First-principles data

zircon (ZrSiO$_{4}$), Zr-site Au (Au$_\text{Zr}$) | DFT-HSE06 | nearest-neighbour Au–O distance, charge state +3: 1.93 Å | off-center displacement of Au (charge state +3): 0.45 Å | nearest-neighbour Au–O distance, charge state +2: 2.00 Å | off-center displacement of Au (charge state +2): 0.46 Å | nearest-neighbour Au–O distance, charge state +1: 1.97 Å | off-center displacement of Au (charge state +1): 0.45 Å
corundum-type gallium(III) oxide, Au at an interstitial site (Au$_\text{i}$) | DFT-r2SCAN (remark: the guest may have taken a host atom's site) | nearest-neighbour Au–O distance, charge state +5: 1.99 Å | nearest-neighbour Au–O distance, charge state +4: 1.99 Å | nearest-neighbour Au–O distance, charge state +2: 2.07 Å